1. rhombohedral KSbP2O8 (R-3, no. 148): WC calculated minimum vertical band gap 2.916 eV
2. trigonal ordered MoSe1.25Te0.75 (P3m1, no. 156), +1.2% (0001) biaxial strain: PBE+D3(BJ) strain perpendicular to the (0001) plane -0.511 %
3. Hf3Si3N8 (R3): PET-OMat-S (machine-learned potential) lowest q = 0 optical phonon frequency ν_opt (minus sign if imaginary) 86.42 1/cm
4. rhombohedral CuAsTe2 (R-3m, no. 166): SevenNet-0 (machine-learned potential) elastic stiffness c44 30.83 GPa, Poisson's ratio νH in the Hill approximation 0.351, longitudinal sound velocity vl (polycrystalline) 3.703 km s⁻¹, polycrystalline transverse sound velocity 1.776 km s⁻¹, elastic-constant Debye temperature TD 207.7 K